Simulation summary

Compound  System  Functional  Remark  Average polar displacement of Ti along a [Å]  b component of the average Ti polar displacement [Å]  Polar displacement parallel to c averaged over titanium sites [Å]
perovskite SrTiO3 with 4 Ba for Sr in 8 formula units  one quasi-random cell, (001) film at +3% biaxial strain, space group Ama2, pseudocubic axes a ≤ b  r²SCAN+rVV10  not checked against measurements; for one orientation of the dopants; omits the quantum motion that keeps real SrTiO3 non-polar; includes local shifts around the defects  0.163  0.163  0.000
a (110) superlattice of perovskite SrTiO3 and BaTiO3  1 and 1 cation planes in turn, stress-free, space group Pm, pseudocubic axes a ≤ b  r²SCAN+rVV10  not checked against measurements; omits the quantum motion that keeps real SrTiO3 non-polar  0.089  0.089  0.039
perovskite compound PbTiO₃  SG P4mm, σ_ij = 0, pseudocubic a ≤ b ≤ c  GGA-PBEsol  not checked against measurements; functionals give different forms of the perovskite cell  0.000  0.000  0.376
4-formula-unit SrTiO₃ perovskite supercell with 1 Sc substituted for Ti and 1 F for O  unstressed, most stable arrangement identified, Pm space group, pseudo-cubic notation with a ≤ b ≤ c  LDA  not checked against measurements; functionals disagree on how polar it is; omits the quantum motion that keeps real SrTiO3 non-polar; includes local shifts around the defects  0.021  0.027  0.000
rutile-structured TiO₂ with Ti-site co-substitution of 1 Al and 1 Ta per 8-f.u. supercell  lowest-energy ordering identified, epitaxial (110) film strained biaxially by +2%, P1, parent rutile axes with a ≤ b  r²SCAN+rVV10  not checked against measurements; for one orientation of the dopants; undoped rutile TiO2 comes out much too soft; includes local shifts around the defects  0.024  0.046  0.045
perovskite CaTiO₃ supercell of 8 formula units with 1 Ca removed and 2 H added interstitially  lowest-energy configuration found, zero stress, space group P1, pseudocubic axes with a ≤ b ≤ c  r²SCAN+rVV10  not checked against measurements; includes local shifts around the defects  0.028  0.039  0.100
rutile TiO2 with 1 Ge for Ti in 8 formula units  (110) film clamped to the lattice of RuO2, space group Cm, the ideal rutile cell's axes a ≤ b  r²SCAN+rVV10  not checked against measurements; for one orientation of the dopants; undoped rutile TiO2 comes out much too soft; includes local shifts around the defects  0.005  0.005  0.045
rutile-structured TiO₂ with Ti-site co-substitution of 1 Al and 1 Ta per 8-f.u. supercell  lowest-energy configuration found, (101) film coherently strained to SnO₂, space group P1, ideal rutile axes  r²SCAN+rVV10  not checked against measurements; for one orientation of the dopants; undoped rutile TiO2 comes out much too soft; includes local shifts around the defects  0.031  0.013  0.013
4-formula-unit SrTiO₃ perovskite supercell with 1 Ba substituted for Sr  (001) film at -3% biaxial strain, space group Cmm2, pseudocubic axes a ≤ b  GGA-PBEsol  not checked against measurements; for one orientation of the dopants; omits the quantum motion that keeps real SrTiO3 non-polar; includes local shifts around the defects  0.000  0.000  0.184
rutile-phase TiO₂ containing 2 Al in place of Ti and 1 vacant O site per 8 formula units  lowest-energy configuration found, (100) film coherently strained to RuO₂, space group P1, ideal rutile axes  GGA-PBEsol  not checked against measurements; functionals give different space groups; undoped rutile TiO2 comes out much too soft; includes local shifts around the defects  0.039  0.039  0.112
In/Sb co-substituted anatase TiO₂ with 1 In and 1 Sb on the Ti sublattice per 8 f.u.  most stable configuration found, fully relaxed cell, P1 symmetry, ideal anatase axes with a ≤ b  GGA-PBEsol  not checked against measurements; includes local shifts around the defects  0.024  0.010  0.008
perovskite SrTiO3 with 2 La for Sr and 2 Ga for Ti in 8 formula units  one quasi-random cell, stress-free, space group Amm2, pseudocubic axes a ≤ b ≤ c  r²SCAN+rVV10  not checked against measurements; functionals disagree on whether it's polar; its symmetry isn't settled; omits the quantum motion that keeps real SrTiO3 non-polar; includes local shifts around the defects  0.000  0.008  0.008